DFT results

LiFe6Ge4 [R-3m] / PBEsol / net spin moment 0.85 μB per atom
InBN2 [P3m1] / PBEsol / effective mass of electrons 0.14 mₑ